Simulation summary

C$_{10}$H$_{24}$Cu$_{2}$N$_{4}$O$_{8}$ (P-1, no. 2), at a pressure of 8 GPa; HSE06+D3(BJ) (remark: not the ground state; doubtful); hole mass (harmonic mean over directions): 1.874 m_e
Ba2ScBiO6 (P4/mmm), P4/mmm order with 67% unlike pairs; r²SCAN; energy relative to the Fm-3m order: 35.42 meV/atom
MoCu$_{3}$Te$_{4}$ (P-43m, no. 215); LAK (remark: doubtful: it includes the strain energy of another functional's geometry); energy of formation: -0.14 eV per atom
ZrRh$_{6}$Au$_{2}$ (Immm, no. 71); DFT-LDA; theoretical band gap: 0.00 eV
Ga$_{4}$NP$_{2}$As (P3m1, no. 156), P3m1 atomic arrangement with 20% mixed pairs; r²SCAN; volume: 18.6 Å³ per atom
Ni$_{2}$N (Pbcn, no. 60); GGA-PBEsol; elastic Debye temperature: 344.4 K
C$_{7}$H$_{4}$I$_{2}$O (P2$_{1}$, no. 4); HSE06+D3; volume: 15.5 Å³ per atom
NiAg4 (Immm); EAM (force field); shear modulus (Hill average): 35.46 GPa; Young's modulus (Hill average): 96.32 GPa; Poisson's ratio (Hill average): 0.358; longitudinal speed of sound in a polycrystal: 3.986 km/s; transverse speed of sound in a polycrystal: 1.875 km/s; elastic Debye temperature: 248.6 K
ordered MnIr$_{2}$In$_{0.5}$Al$_{0.5}$ (P4/mmm, no. 123); HSE; net moment: 1.08 μB per atom
Na2UO4 (Pbam), +3% shear strain between [100] and [010]; r²SCAN; theoretical band gap: 2.11 eV
Mn$_{6}$GaGe (P4/mmm, no. 123), +2% biaxial strain parallel to (100); PET-OMat-S (machine-learned potential); volume: 12.3 Å³ per atom
RhTi$_{7}$ (Fm-3m, no. 225); vdW-DF2; theoretical band gap: 0.00 eV
RbInI4O12 (C2), +0.5% biaxial strain in the (001) plane; HSE; theoretical smallest direct gap: 4.575 eV
Cu$_{3}$BiS$_{4}$ (P-43m, no. 215); MACE-MPA-0 (machine-learned potential); volume: 20.5 Å³ per atom
Ta$_{5}$S$_{8}$ (C2/m, no. 12), +2.4% biaxial strain parallel to (100); r²SCAN+D3(BJ); lattice constant a: 25.12 Å; lattice constant b: 3.330 Å; lattice constant c: 5.882 Å; density: 8.031 g/cm³; mean distance to the nearest neighbour: 2.464 Å; shortest distance from S to its first shell of neighbours: 2.436 Å
DyIrAl$_{2}$ (Cmcm, no. 63); MACE-MPA-0 (machine-learned potential) (remark: not the ground state; without LO-TO splitting); top optical phonon: 330 cm⁻¹
Ta$_{2}$WCo$_{5}$ (Pmmm, no. 47); r²SCAN; density of states within about 0.2 eV of the Fermi level: 0.864 states/eV per atom
ordered Ba$_{0.25}$Ca$_{0.75}$MgBiH (I4mm, no. 107); vdW-DF2; hole mass (harmonic mean over directions): 0.267 m_e
Ag2CuNTe4 (P-42c); GGA-PBEsol; density of states within about 0.4 eV of the Fermi level: 0.484 states/eV per atom; energy relative to the I-4 order: 5.183 meV/atom
PtPdZnGa (P4mm, no. 99); optB86b-vdW; volume: 14.5 Å³ per atom
CdSn2Se3 (Immm); PET-OMat-S (machine-learned potential); lowest optical phonon at the zone centre (negative if imaginary): -41.47 cm⁻¹
Pb$_{3}$CdTe$_{4}$ (R-3m, no. 166); PET-OMAD-S (machine-learned potential); volume: 31.7 Å³ per atom
Zr$_{27}$O$_{49}$ (P3m1, no. 156); GGA-PBEsol (remark: doubtful: the cell isn't fully relaxed); volume: 11.4 Å³ per atom
Li$_{2}$ZnBr$_{2}$I$_{2}$ (P1, no. 1), [010] axis strained uniaxially by -1%; HSE; theoretical band gap: 4.54 eV
ScSiSe$_{3}$ (P-31m, no. 162); HSE06+D3; theoretical band gap: 2.01 eV
Sr$_{2}$IrGe (R3m, no. 160); GGA-PBEsol; volume: 32.1 Å³ per atom
Pt$_{3}$Ag$_{5}$ (P4/mmm, no. 123); EAM (force field); bulk modulus: 128 GPa
ZrAuCuIn (F-43m, no. 216); TPSS; density of states within about 0.2 eV of the Fermi level: 0.374 states/eV per atom
SnGeSTe (Pm), -1.5% uniaxial strain along [010]; rev-vdW-DF2 (remark: doubtful: the gap is so narrow that the bands may be inverted); mean electron mass: 0.27 electron masses
RbLiH2Br2Cl2 (C2), C2 order with 22% unlike pairs; HSE; energy of formation: -1.16 eV per atom
YGeNO$_{2}$ (Imma, no. 74); GGA-PBEsol; theoretical smallest direct gap: 1.611 eV
Be$_{2}$Zn$_{5}$Se$_{2}$Te$_{5}$ (R3m, no. 160); GGA-PBEsol; volume: 24.7 Å³ per atom